DFT results

CH3CH2I* dissociation into CH3CHI* + H* on the Rh(111) surface at an acac coverage of 1.9 nm⁻², 1.57 nm² cell, acac: acetylacetonate | harmonic transition-state theory on RPBE//rev-vdW-DF2 (remark: the reactant is unbound in this method, so this means little) | log10 of the forward rate constant in s⁻¹ (200 °C) 2.0 | log10 of the forward rate constant in s⁻¹ (300 °C) 3.8 | log10 of the forward rate constant in s⁻¹ (400 °C) 5.0
surface step H2* → 2 H* over the Si-terminated (112) facet of the tetragonal polymorph of WSi2 carrying 12.1 O per nm², slab area 1.24 × 10⁻¹⁴ cm² per cell | harmonic transition-state theory on optB88-vdW//rev-vdW-DF2 (remark: the same calculation in rev-vdW-DF2 missed its lab check on clean surfaces' barriers; the surface itself rearranges; the barrier may be too high, as the path starts above the reactants' lowest state; the layer rearranges into a higher form than its reference, and a lower one may exist; may include a further rebuilding of the surface) | log10 of the forward rate constant in s⁻¹ (200 °C) 0.6 | log10 of the forward rate constant in s⁻¹ (300 °C) 2.3 | log10 of the forward rate constant in s⁻¹ (400 °C) 3.4
surface reaction MoOF4_ads → MoF4_ads + O_ads on Mo(110) with 10.7 × 10¹⁴ cm⁻² of preadsorbed F, slab area 1.12 × 10⁻¹⁴ cm² per cell | harmonic transition-state theory on r²SCAN+rVV10//rev-vdW-DF2 (remark: the same calculation in rev-vdW-DF2 missed its lab check on clean surfaces' barriers; the layer rearranges into a higher form than its reference, and a lower one may exist; an adsorbed state may be short-lived; the layer has a lower arrangement that the search missed; the barrier may be far too high, as the top wasn't joined to the reactant; no saddle, as the path falls straight to the products; may be too fast, as any rise to the separated fragments isn't counted) | log10 of the forward rate constant in s⁻¹ (200 °C) 9.9 | log10 of the forward rate constant in s⁻¹ (300 °C) 10.4 | log10 of the forward rate constant in s⁻¹ (400 °C) 10.8
the reaction Ir(cod)(Cp)* → Ir(Cp)* + cod* on Ir(111) precovered with 5.6 NH per nm², 1.61 nm² cell, cod: 1,5-cyclooctadiene | harmonic transition-state theory on RPBE//rev-vdW-DF2 (remark: the layer has a lower arrangement that the search missed; the search may have missed a lower arrangement of the layer; DFT didn't follow the whole path; may be too fast, as any rise to the separated fragments isn't counted; the reactant is unbound in this method, so this means little) | log10 of the forward rate constant in s⁻¹ (200 °C) -8.1 | log10 of the forward rate constant in s⁻¹ (300 °C) -4.2 | log10 of the forward rate constant in s⁻¹ (400 °C) -1.5
Hf(NH2)Br4(ads) → Hf(NH)Br4(ads) + H(ads) on HfN(100) with mixed Hf/N termination | harmonic transition-state theory on rev-vdW-DF2 (remark: this method missed its lab check on barriers) | log10 of the forward rate constant in s⁻¹ (200 °C) 0.0 | log10 of the forward rate constant in s⁻¹ (300 °C) 2.2 | log10 of the forward rate constant in s⁻¹ (400 °C) 3.8 | log10 of the backward rate constant in s⁻¹ (300 °C, per site at unit coverages) -1.2
the reaction RuO(chd)* → RuO* + chd* on Ru(0001), chd: 1,3-cyclohexadiene | harmonic transition-state theory on optB88-vdW//rev-vdW-DF2 (remark: the same calculation in rev-vdW-DF2 missed its lab check on barriers; an adsorbate's ring lies on the surface, and has nearly left its metal; the barrier may be too low, as DFT didn't follow the whole path) | log10 of the forward rate constant in s⁻¹ (200 °C) 3.5 | log10 of the forward rate constant in s⁻¹ (300 °C) 5.2 | log10 of the forward rate constant in s⁻¹ (400 °C) 6.4
the reaction Zr(CH3)Cp2* → Zr(CH3)(Cp)* + (Cp)* on Al-terminated D023-ZrAl3(110) | harmonic transition-state theory on RPBE//rev-vdW-DF2 (remark: the barrier may be far too high, as the path may not begin at the reactant's lowest pose) | log10 of the forward rate constant in s⁻¹ (200 °C) 3.3 | log10 of the forward rate constant in s⁻¹ (300 °C) 5.0 | log10 of the forward rate constant in s⁻¹ (400 °C) 6.3 | log10 of the backward rate constant in s⁻¹ (300 °C, per site at unit coverages) 0.8
surface reaction RuH(PF3)4_ads → RuH(PF3)3_ads + PF3_ads at the Al/Ru-terminated (110) surface of RuAl | harmonic transition-state theory on rev-vdW-DF2 (remark: this method missed its lab check on barriers; a lower path, on which other bonds change too, may exist) | log10 of the forward rate constant in s⁻¹ (200 °C) 10.0 | log10 of the forward rate constant in s⁻¹ (300 °C) 10.7 | log10 of the forward rate constant in s⁻¹ (400 °C) 11.2 | log10 of the backward rate constant in s⁻¹ (300 °C, per site at unit coverages) -0.3
the reaction Al(hfac)I* → Al(hfac)* + I* on Al/Cu-terminated θ-CuAl2(101), hfac: hexafluoroacetylacetonate | harmonic transition-state theory on optB88-vdW//rev-vdW-DF2 (remark: the same calculation in rev-vdW-DF2 missed its lab check on barriers) | log10 of the forward rate constant in s⁻¹ (200 °C) 8.9 | log10 of the forward rate constant in s⁻¹ (300 °C) 9.6 | log10 of the forward rate constant in s⁻¹ (400 °C) 10.1 | log10 of the backward rate constant in s⁻¹ (300 °C, per site at unit coverages) 11.3
the reaction SiHCl3* → SiHCl2* + Cl* on Co/Si-terminated CoSi(100) precovered with 8.5 Cl per nm², 1.17 nm² cell | harmonic transition-state theory on optB88-vdW//rev-vdW-DF2 (remark: the same calculation in rev-vdW-DF2 missed its lab check on clean surfaces' barriers; the surface itself rearranges; the saddle has no imaginary mode on a rigid slab; the layer rearranges into a higher form than its reference, and a lower one may exist) | log10 of the forward rate constant in s⁻¹ (200 °C) -21.9 | log10 of the forward rate constant in s⁻¹ (300 °C) -16.2 | log10 of the forward rate constant in s⁻¹ (400 °C) -12.2
reaction SiN(CH3)2* + H* → HN(CH3)2* + Si* on Si/Ti-terminated Ti5Si3(0001) | harmonic transition-state theory on RPBE//rev-vdW-DF2 (remark: the program warned about an electronic state; the saddle is only one stage's, and another may be higher; a much lower path may exist; DFT didn't follow the whole path) | log10 of the forward rate constant in s⁻¹ (200 °C, per site at unit coverages) -11.2 | log10 of the forward rate constant in s⁻¹ (300 °C, per site at unit coverages) -6.9 | log10 of the forward rate constant in s⁻¹ (400 °C, per site at unit coverages) -3.9 | log10 of the backward rate constant in s⁻¹ (300 °C, per site at unit coverages) 3.1
Ta(CH3)(NH)Cl(ads) → Ta(NH)Cl(ads) + CH3(ads) on ε-TaN(10-11) (N termination) | harmonic transition-state theory on optB88-vdW//rev-vdW-DF2 (remark: the same calculation in rev-vdW-DF2 missed its lab check on barriers) | log10 of the forward rate constant in s⁻¹ (200 °C) 4.3 | log10 of the forward rate constant in s⁻¹ (300 °C) 5.9 | log10 of the forward rate constant in s⁻¹ (400 °C) 7.0 | log10 of the backward rate constant in s⁻¹ (300 °C, per site at unit coverages) 7.0
elementary step TiF4(ads) + SiI3(ads) → TiF3(ads) + SiFI3(ads) on Si/Ti-terminated C54 TiSi2(131) (a < b < c axis setting) | harmonic transition-state theory on rev-vdW-DF2 (remark: this method missed its lab check on barriers; only an estimate, as no saddle converged) | log10 of the forward rate constant in s⁻¹ (200 °C, per site at unit coverages) -3.9 | log10 of the forward rate constant in s⁻¹ (300 °C, per site at unit coverages) -1.1 | log10 of the forward rate constant in s⁻¹ (400 °C, per site at unit coverages) 0.9
reaction Ni(CH2CHCH2)(Cp)* → Ni(CH2CHCH2)* + (Cp)* on Ni/Si-terminated NiSi(111) precovered with 1.7 CH2CHCH2 per nm², slab area 1.16 × 10⁻¹⁴ cm² per cell | harmonic transition-state theory on rev-vdW-DF2 (remark: this method missed its lab check on clean surfaces' barriers; no saddle, and the path may rise further; may be too fast, as any rise to the separated fragments isn't counted) | log10 of the forward rate constant in s⁻¹ (200 °C) 8.6 | log10 of the forward rate constant in s⁻¹ (300 °C) 9.2 | log10 of the forward rate constant in s⁻¹ (400 °C) 9.5 | log10 of the reaction probability per collision from the gas (300 °C, if the layer doesn't block it) 0.0
reaction MoF6* + Si* -> MoF5* + SiF* on silicon-terminated Mo3Si(110) precovered with 8.9 Si/nm², slab area 1.35 × 10⁻¹⁴ cm² per cell | harmonic transition-state theory on r²SCAN+rVV10//rev-vdW-DF2 (remark: the same calculation in rev-vdW-DF2 missed its lab check on clean surfaces' barriers; the barrier may be far too high, as the path may not begin at the reactant's lowest pose; the barrier may be too low, as DFT didn't follow the whole path; DFT didn't follow the whole path; may be too fast, as any rise to the separated fragments isn't counted) | log10 of the forward rate constant in s⁻¹ (200 °C, per site at unit coverages) -6.6 | log10 of the forward rate constant in s⁻¹ (300 °C, per site at unit coverages) -3.2 | log10 of the forward rate constant in s⁻¹ (400 °C, per site at unit coverages) -0.8
SiCl3–H bond-breaking step SiHCl3* → SiCl3* + H* on Si-terminated TaSi2(10-12) with 7.9 CH3O nm⁻² preadsorbed, slab area 1.53 × 10⁻¹⁴ cm² per cell | harmonic transition-state theory on optB88-vdW//rev-vdW-DF2 (remark: the same calculation in rev-vdW-DF2 missed its lab check on clean surfaces' barriers; the surface itself rearranges; the layer rearranges into a lower form than its reference; an adsorbed state may be short-lived; the layer has a lower arrangement that the search missed; counts from the reactant's rearranged layer; the search may have missed a lower arrangement of the layer; may include a further rebuilding of the surface; the barrier may be too low, as DFT didn't follow the whole path; may be too fast, as any rise to the separated fragments isn't counted) | log10 of the forward rate constant in s⁻¹ (200 °C) 8.1 | log10 of the forward rate constant in s⁻¹ (300 °C) 9.0 | log10 of the forward rate constant in s⁻¹ (400 °C) 9.6